DFT results

r2SCAN run on glassy InGaZnO4, Ga atom (bonded to 4 O; 3.51 Å from the defect) at an O vacancy (charge +2; the missing O was bonded to 4 Zn; nearest metals Zn at 2.3 Å, Zn at 2.4 Å, Zn at 2.4 Å, Zn at 3.3 Å and Zn at 3.4 Å) (remark: not checked against measurements; a learned potential made the glass; without the cell's charged background, about 0.2 eV higher per unit of positive charge; with the core hole its sign may differ) finished: initial-state Ga 1s binding energy relative to the average for gallium in the defect-free film = -0.09 eV, Ga 1s binding energy shift in the initial-state approximation, relative to the same atom without the defect = 0.05 eV
r2SCAN run on amorphous In-Ga-O with In:Ga = 1:2, Ga atom (bonded to 4 O; 3.30 Å from the defect) at an O vacancy holding one H (charge +1; as H on metal; the missing O was bonded to 1 In and 2 Ga; nearest metals Ga at 1.9 Å, In at 2.3 Å, Ga at 2.5 Å, Ga at 2.8 Å and Ga at 3.5 Å) (remark: not checked against measurements; a learned potential made the glass; without the cell's charged background, about 0.2 eV higher per unit of positive charge; with the core hole its sign may differ) finished: initial-state Ga 1s binding energy relative to the average for gallium in the defect-free film = -0.21 eV, Ga 1s binding energy shift in the initial-state approximation, relative to the same atom without the defect = 0.05 eV
r2SCAN run on amorphous oxide with a metal composition of In:Ga:Zn = 10:1:1, Ga atom (bonded to 4 O; 3.91 Å from the defect) at an O vacancy (charge +2; the missing O was bonded to 4 In; nearest metals In at 2.2 Å, In at 2.4 Å, In at 2.7 Å, In at 2.8 Å and In at 3.5 Å) (remark: not checked against measurements; a learned potential made the glass; without the cell's charged background, about 0.2 eV higher per unit of positive charge; with the core hole its sign may differ) finished: initial-state Ga 1s binding energy relative to the average for gallium in the defect-free film = 0.08 eV, Ga 1s binding energy shift in the initial-state approximation, relative to the same atom without the defect = 0.04 eV
r2SCAN run on amorphous In-Ga-O with In:Ga = 1:1, Ga atom (bonded to 6 O; 3.64 Å from the defect) at interstitial H (charge -1; as a hydroxyl; nearest metals In at 2.4 Å, Ga at 2.6 Å, In at 2.8 Å, Ga at 3.1 Å and Ga at 3.3 Å) (remark: not checked against measurements; a learned potential made the glass; metals trap two of the electrons, and in HSE06 such forms are almost never as stable as charge +1; without the cell's charged background, about 0.2 eV higher per unit of positive charge; with the core hole its sign may differ) finished: initial-state Ga 1s binding energy relative to the average for gallium in the defect-free film = -0.34 eV, Ga 1s binding energy shift in the initial-state approximation, relative to the same atom without the defect = -0.07 eV
r2SCAN run on amorphous In-Ga-Zn oxide (In:Ga:Zn = 4:1:1), Ga atom (bonded to 5 O; 3.86 Å from the defect) at interstitial H (charge -1; as a hydroxyl; nearest metals In at 2.6 Å, In at 2.6 Å, In at 2.7 Å, Ga at 3.1 Å and In at 3.1 Å) (remark: not checked against measurements; a learned potential made the glass; metals trap two of the electrons, and in HSE06 such forms are almost never as stable as charge +1; includes a lasting rearrangement of the glass; without the cell's charged background, about 0.2 eV higher per unit of positive charge; with the core hole its sign may differ) finished: initial-state Ga 1s binding energy relative to the average for gallium in the defect-free film = -0.06 eV, Ga 1s binding energy shift in the initial-state approximation, relative to the same atom without the defect = -0.05 eV
r2SCAN run on amorphous oxide with a metal composition of In:Ga:Zn = 2:3:1, Ga atom (bonded to 4 O; 2.29 Å from the defect) at interstitial H (charge -1; as a hydroxyl; nearest metals Ga at 2.3 Å, Ga at 2.3 Å, Ga at 2.7 Å, In at 2.8 Å and In at 2.9 Å) (remark: not checked against measurements; a learned potential made the glass; metals trap two of the electrons, and in HSE06 such forms are almost never as stable as charge +1; without the cell's charged background, about 0.2 eV higher per unit of positive charge; with the core hole its sign may differ) finished: initial-state Ga 1s binding energy relative to the average for gallium in the defect-free film = 0.52 eV, Ga 1s binding energy shift in the initial-state approximation, relative to the same atom without the defect = 0.41 eV
r2SCAN run on amorphous oxide with a metal composition of In:Ga:Zn = 1:4:1, Ga atom (bonded to 4 O; 3.89 Å from the defect) at interstitial H (charge -1; as H on metal; nearest metals Ga at 1.5 Å, Ga at 2.6 Å, Ga at 2.6 Å, In at 2.9 Å and Zn at 3.2 Å) (remark: not checked against measurements; a learned potential made the glass; usually not the lowest form at this charge; includes a lasting rearrangement of the glass; without the cell's charged background, about 0.2 eV higher per unit of positive charge; with the core hole its sign may differ) finished: initial-state Ga 1s binding energy relative to the average for gallium in the defect-free film = -0.08 eV, Ga 1s binding energy shift in the initial-state approximation, relative to the same atom without the defect = -0.05 eV
r2SCAN run on amorphous Ga-Zn-O with Ga:Zn = 1:1, Ga atom (bonded to 4 O; 3.26 Å from the defect) at an O vacancy (charge 0; the missing O was bonded to 4 Zn; nearest metals Zn at 1.8 Å, Zn at 1.8 Å, Zn at 1.9 Å, Zn at 3.0 Å and Ga at 3.3 Å) (remark: not checked against measurements; a learned potential made the glass; with the core hole its sign may differ) finished: initial-state Ga 1s binding energy relative to the average for gallium in the defect-free film = -0.01 eV, Ga 1s binding energy shift in the initial-state approximation, relative to the same atom without the defect = -0.02 eV